[harmonic transition-state theory on rev-vdW-DF2] the reaction H2* → 2 H* on Si-terminated TaSi2(10-12) precovered with 11.8 Si per nm², 1.53 nm² cell (remark: this method missed its lab check on clean surfaces' barriers): log10 of the forward rate constant in s⁻¹ (200 °C) = 4.7, log10 of the forward rate constant in s⁻¹ (300 °C) = 5.6, log10 of the forward rate constant in s⁻¹ (400 °C) = 6.2, log10 of the backward rate constant in s⁻¹ (300 °C, per site at unit coverages) = -1.0, log10 of the reaction probability per collision from the gas (300 °C) = -6.3
[r2SCAN-D4//ωB97X-D3(BJ)] gas-phase protolysis Mo((CH3)3CN)2(N(CH3)2)2 + CH3OH → Mo((CH3)3CN)2(N(CH3)2)(CH3O) + HN(CH3)2 (remark: the same calculation in ωB97M-V missed its lab check on transition metals' reaction enthalpies): reaction enthalpy at 298 K = -29.9 kJ/mol